Formula  Space group  Case  Theory  Remark  Result
C49 TiSi2  -  Mo at the Ti position, doped with 25% molybdenum  MS-PBEl  -  N(E) within ~0.4 eV of E_F 0.389 states/eV per atom
trigonal Ga6PSb5  P3m1, trigonal  neutral Ga vacancy defect (site 6 of 6), 36-atom supercell, elemental reference states  vdW-DF2  doubtful: it includes the strain energy of another functional's geometry  formation energy E_f 0.3 eV